DFT results

Calculations on CdSiAs2 [Aem2, #39] (on the lattice of CdGeAs2) with DFT-r2SCAN yield a mean distance to the nearest neighbour of 2.438 Å and a mean distance from the Si site to its 4 nearest neighbours of 2.428 Å.
Calculations on Mo2VCsO8 [P-3m1, #164] (+4.5% shear strain between [11-20] and [0001]) with DFT-PBEsol yield a mean distance to the nearest neighbour of 1.887 Å, a shortest distance from V to its first shell of neighbours of 1.936 Å and a longest distance from V to its first shell of neighbours of 1.958 Å.
Calculations on CrF3 [R-3c, #167] (+3.6% biaxial strain in the (0001) plane, other dimensions held) with DFT-PBEsol yield a mean distance to the nearest neighbour of 1.915 Å, a shortest distance from F to its first shell of neighbours of 1.915 Å and a longest distance from F to its first shell of neighbours of 1.915 Å.
With DFT-PBE, we obtain for Ti4B3C [Pm, #6] (+2.4% biaxial strain in the (001) plane, other dimensions held) a mean distance to the nearest neighbour of 2.070 Å, a shortest distance from B to its first shell of neighbours of 1.787 Å and a longest distance from B to its first shell of neighbours of 1.806 Å.
Calculations on AlP [P63mc, #186] (on the lattice of AlAs) with DFT (LDA) yield a mean distance to the nearest neighbour of 2.441 Å and a mean distance from the P site to its 4 nearest neighbours of 2.444 Å.
With DFT-r2SCAN, we obtain for InGaAs2 [P4/mmm] (on the lattice of InGaSb2) a mean distance to the nearest neighbour of 2.834 Å and a mean distance from the As site to its 9 nearest neighbours of 3.164 Å.
With DFT-r2SCAN, we obtain for SnCdCu2O4 [P-3m1, #164] (+1.6% biaxial strain in the (11-20) plane, other dimensions held) a mean distance to the nearest neighbour of 1.925 Å, a shortest distance from Sn to its first shell of neighbours of 2.225 Å and a longest distance from Sn to its first shell of neighbours of 2.241 Å.
Calculations on PbTiO3 [Amm2] (on the lattice of BaTiO3) with DFT-PBEsol yield a mean distance to the nearest neighbour of 1.985 Å and a mean distance from the Pb site to its 12 nearest neighbours of 2.854 Å.
With PBE+D3(BJ), we obtain for GaInS2 [P-6m2, #187] (on the lattice of InGaSe2) a mean distance to the nearest neighbour of 2.491 Å and a mean distance from the S site to its 3 nearest neighbours of 2.491 Å.
With DFT-PBEsol, we obtain for Zn2CaAs2 [P-3m1, #164] (on the lattice of CaZn2P2) a mean distance to the nearest neighbour of 2.523 Å and a mean distance from the As site to its 4 nearest neighbours of 2.462 Å.
With DFT-PBE, we obtain for C15 Bi2Rb (+2% biaxial strain in the (001) plane, other dimensions held) a mean distance to the nearest neighbour of 3.660 Å, a shortest distance from Rb to its first shell of neighbours of 4.042 Å and a longest distance from Rb to its first shell of neighbours of 4.263 Å.
Calculations on Pt3IrSi4 [Pm, #6] (-3% uniaxial strain along [001], other dimensions held) with DFT-PBEsol yield a mean distance to the nearest neighbour of 2.394 Å, a shortest distance from Ir to its first shell of neighbours of 2.376 Å and a longest distance from Ir to its first shell of neighbours of 2.852 Å.
Calculations on Al2CuCo [Fm-3m, #225] (on the lattice of RhCuAl2) with DFT-PBE yield a mean distance to the nearest neighbour of 2.604 Å and a mean distance from the Co site to its 8 nearest neighbours of 2.604 Å.
With DFT-r2SCAN, we obtain for a sheet of C (+1% biaxial strain in its plane) a mean distance to the nearest neighbour of 1.433 Å, a height between the outermost atoms of 0.000 Å, a shortest distance from C to its first shell of neighbours of 1.433 Å and a longest distance from C to its first shell of neighbours of 1.433 Å.
Calculations on LaTaO4 [P2/c] (on the lattice of YTaO4) with DFT-PBEsol yield a mean distance to the nearest neighbour of 1.965 Å and a mean distance from the La site to its 8 nearest neighbours of 2.379 Å.
Calculations on MoSeS [P-3m1, #164] (+3.6% biaxial strain in the (0001) plane, other dimensions held) with PBE+D3(BJ) yield a mean distance to the nearest neighbour of 2.472 Å, a shortest distance from Se to its first shell of neighbours of 2.547 Å and a longest distance from Se to its first shell of neighbours of 2.547 Å.
Calculations on a sheet of MoSeTe (+1% biaxial strain in its plane) with DFT-PBEsol yield a mean distance to the nearest neighbour of 2.593 Å, a height between the outermost atoms of 3.448 Å, a shortest distance from Te to its first shell of neighbours of 2.702 Å and a longest distance from Te to its first shell of neighbours of 2.702 Å.
With DFT-r2SCAN, we obtain for AlBSb2 [R3m] (+2.25% biaxial strain in the (0001) plane, other dimensions held) a mean distance to the nearest neighbour of 2.426 Å, a shortest distance from B to its first shell of neighbours of 2.307 Å and a longest distance from B to its first shell of neighbours of 2.486 Å.
Calculations on CrHgSr2S4 [P4/mmm, #123] (+1.5% shear strain between [001] and [100]) with DFT-PBEsol yield a mean distance to the nearest neighbour of 2.479 Å, a shortest distance from Cr to its first shell of neighbours of 2.265 Å and a longest distance from Cr to its first shell of neighbours of 2.265 Å.
Calculations on Sn2Bi3Cu3 [P4mm, #99] (on the lattice of Cu3In3Sn2) with DFT-r2SCAN yield a mean distance to the nearest neighbour of 2.849 Å and a mean distance from the Bi site to its first shell of neighbours of 3.165 Å.
Calculations on Pb5Ge11 [P3m1] (+3% biaxial strain in the (0001) plane, other dimensions held) with DFT-r2SCAN yield a mean distance to the nearest neighbour of 2.630 Å, a shortest distance from Pb to its first shell of neighbours of 2.729 Å and a longest distance from Pb to its first shell of neighbours of 2.783 Å.
With DFT-PBE, we obtain for a sheet of ReTe2 (on the lattice of WTe2) a mean distance to the nearest neighbour of 2.699 Å, a height between the outermost atoms of 3.502 Å and a mean distance from the Re site to its 6 nearest neighbours of 2.699 Å.
With rev-vdW-DF2, we obtain for NbW3Se8 [P-6m2] (on the lattice of NbW3S8) a mean distance to the nearest neighbour of 2.524 Å and a mean distance from the Se site to its 3 nearest neighbours of 2.524 Å.
Calculations on Al3Zr4C6 [P63/mmc, #194] (+3.6% shear strain between [0001] and [11-20]) with DFT-PBEsol yield a mean distance to the nearest neighbour of 2.147 Å, a shortest distance from Al to its first shell of neighbours of 1.923 Å and a longest distance from Al to its first shell of neighbours of 2.061 Å.
Calculations on a sheet of TaSe2 with DFT-PBE yield a mean distance to the nearest neighbour of 2.614 Å, a height between the outermost atoms of 3.354 Å, a lattice constant a of 3.473 Å and a mean distance from the Se site to its 3 nearest neighbours of 2.614 Å.
With DFT-PBE, we obtain for ZrHfSr2O6 [P4/m, #83] (on the lattice of Sr2HfTiO6) a mean distance to the nearest neighbour of 2.147 Å and a mean distance from the Zr site to its 6 nearest neighbours of 2.059 Å.
With DFT-r2SCAN, we obtain for Zn5SSe2Te2 [Imm2, #44] (-2.4% uniaxial strain along [100], other dimensions held) a mean distance to the nearest neighbour of 2.453 Å, a shortest distance from Te to its first shell of neighbours of 2.581 Å and a longest distance from Te to its first shell of neighbours of 2.591 Å.
With DFT-r2SCAN, we obtain for InN [Fm-3m, #225] (on the lattice of YN) a mean distance to the nearest neighbour of 2.448 Å and a mean distance from the In site to its 6 nearest neighbours of 2.448 Å.
With PBE+D3(BJ), we obtain for WSeS [P-3m1] (+2.4% uniaxial strain along [1-100], other dimensions held) a mean distance to the nearest neighbour of 2.475 Å, a shortest distance from S to its first shell of neighbours of 2.424 Å and a longest distance from S to its first shell of neighbours of 2.442 Å.
With DFT-r2SCAN, we obtain for ilmenite-type TiMnO3 (-4.5% biaxial strain in the (0001) plane, other dimensions held) a mean distance to the nearest neighbour of 1.882 Å, a shortest distance from O to its first shell of neighbours of 1.850 Å and a longest distance from O to its first shell of neighbours of 2.152 Å.
Calculations on PdCoSi2 [P21, #4] (+3% uniaxial strain along [010], other dimensions held) with DFT-PBEsol yield a mean distance to the nearest neighbour of 2.392 Å, a shortest distance from Si to its first shell of neighbours of 2.367 Å and a longest distance from Si to its first shell of neighbours of 2.990 Å.
Calculations on a two-dimensional (2D) nanosheet of SnO2 with DFT-PBE yield a mean distance to the nearest neighbour of 2.115 Å, a height between the outermost atoms of 2.017 Å, a lattice constant a of 3.219 Å and a mean distance from the O site to its 3 nearest neighbours of 2.115 Å.